Calculated properties

Al1 Cu4 Ti1 (P3m1, No. 156)
functional: the RPA on formation and cohesion (on r²SCAN's orbitals)
RPA cohesive energy: 3.60 eV atom⁻¹

Al1 Co3 Fe2 (P-3m1, No. 164)
functional: DFT-r2SCAN
modulus of rigidity (G): 123 GPa
Young's modulus (Y): 307 GPa

Ba2 Ge7 Pd12 (P-6, No. 174)
functional: derived from r²SCAN and from the RPA on formation and cohesion (on r²SCAN's orbitals)
random-phase approximation energy of formation relative to the DFT value: 0.005 eV atom⁻¹

V3Si2O8 (P21/c)
functional: DFT-HSE06
E_form: -2.77 eV atom⁻¹

Se4 Sn3 (Cmmm, No. 65), (100)-oriented surface
functional: r²SCAN+rVV10
surface energy: 0.26 J/m²

Er3 Ni1 Si3 (C2/m, No. 12)
functional: DFT-r2SCAN
mass per unit volume: 8.06 g/cm^3
energy relative to competing phases: 6 meV atom⁻¹
N(EF): 0.54 per eV per atom

Ge1 In2 Mg1 N4 (I-42m, No. 121)
functional: AFQMC on cohesion (against r²SCAN)
change in cohesive energy on going from DFT to auxiliary-field QMC: 0.09 eV atom⁻¹

Fe1 Ga1 Mn1 O4 (Imma, No. 74), transition: Curie
functional: HSE06 fit to orders, Monte Carlo
Curie point from an HSE06 fit to magnetic orderings: 286 K
measured: Fe1 Ga1 Mn1 O4 (spinel, Fd-3m): Curie temperature = 223 K

ordered Cd0.8Zn0.2S (I-4, No. 82)
functional: DFT-HSE06
calculated E_gap: 2.32 eV

Ti3CS (Cmcm)
functional: DFT-r2SCAN
mass per unit volume: 4.83 g/cm^3
energy relative to competing phases: -5 meV atom⁻¹
cohesion energy: 6.09 eV atom⁻¹
N(EF): 0.43 per eV per atom

stibnite Sb2S3 (Pnma), (201) surface
functional: r²SCAN+rVV10
surface energy: 0.30 J/m²

Bi2FeGaO6 (P1)
functional: DFT-r2SCAN
modulus of rigidity (G): 46 GPa
Young's modulus (Y): 115 GPa

B1 Ba1 F5 (Pmn21, No. 31)
functional: DFT-HSE06
calculated lowest direct bandgap: 10.05 eV

Ge1 Hf2 O8 Zr1 (I-42m, No. 121)
functional: DFT-HSE06
calculated E_gap: 6.04 eV

PtCrSbO6 (P42nm), (110) surface
functional: r²SCAN+U
surface energy: 1.36 J/m²

Ca1 In2 P2 (P63/mmc, No. 194)
functional: DFT-HSE06
calculated lowest direct bandgap: 1.34 eV
calculated Eg^SOC: 1.16 eV

B2 ScAl
functional: DFT-PBEsol
E_form: -0.47 eV atom⁻¹

Ni5CoS8 (R-3m), double counting: fixed, bands: r2scan, kelvin: 600
functional: r²SCAN+DMFT at 600 K with a fixed double counting, paramagnetic
DMFT spectral gap in the paramagnetic state: 0.0 eV

nordenskiöldine (CaSn(BO3)2)
functional: DFT-r2SCAN
magnetic moment per atom: 0.00 μB per atom

Co5 Ge3 (C2/c, No. 15)
functional: DFT-r2SCAN
magnetic moment per atom: 0.00 μB per atom

ordered Sb2Se2.25S0.75 (P-1, No. 2)
functional: r²SCAN+rVV10
magnetic moment per atom: 0.00 μB per atom

B6 Co20 V3 (Fm-3m, No. 225)
functional: DFT-r2SCAN
K0: 240 GPa

Be1 Co1 Ni4 (P4/mmm, No. 123)
functional: DFT-r2SCAN
modulus of rigidity (G): 105 GPa
Young's modulus (Y): 270 GPa

Ge1 Te1 Zr2 (P63/mmc, No. 194)
functional: r²SCAN, from the elastic constants
polycrystalline P-wave velocity VP: 5.07 km s⁻¹
polycrystalline shear wave velocity vs: 2.88 km s⁻¹
Debye characteristic temperature from elastic data: 331 K